Calculated properties

## baddeleyite-type HfO2, Si–vacancy pair moving on the Hf sublattice, path: the lowest for long-range travel along one line, charge -4
DFT (PBEsol) results
remark: a rival form or path lies close; not checked against measurements
lowest principal value of the saddle's elastic dipole less the ground state's orientation average (positive if it expands the crystal): -31.7 eV
middle principal value of the saddle's elastic dipole less the ground state's orientation average (positive if it expands the crystal): -17.4 eV
highest principal value of the saddle's elastic dipole less the ground state's orientation average (positive if it expands the crystal): 0.1 eV